Computed values

Formula  Case  Theory  Remark  Result
wet-etch step in which aqueous HF2⁻ breaks the Si-H bond of SiGe (modeled as the cluster SiH(GeH3)F-H)  plus 3 explicit H2O, etchant conc. 1 M, proceeding associatively  r2SCAN-D4/SMD//B3LYP-D4  this method missed its lab check; in ωB97M-V/SMD it lies below a neighboring minimum, so is no barrier from that side  Gibbs energy of activation for TS1 measured from the separated reactants (Si-F formation and H transfer, 25 °C) 21.9 kJ mol⁻¹
H3PO4-assisted hydrolysis of the Si–N bond in the SiCN cluster model Si(NH2)3-N(CH3)SiH3 in aqueous solution  plus 3 explicit H2O, etchant conc. 1 M, proceeding associatively  r2SCAN-D4/SMD//B3LYP-D4  this method missed its lab check; no saddle was found, so a constrained structure stands in for it  ΔG‡(TS1) vs. separated reactants (Si–O formation, 25 °C) -2.6 kJ mol⁻¹; Gibbs energy of the ninth transition state relative to the separated reactants (Si-N breaks, 25 °C) -39.0 kJ/mol